Calculated properties

With PBEsol, we obtain for MgZn3S4 (No. 6) a ⟨dNN⟩ (S site, 4-fold coordination) of 2.354 Å.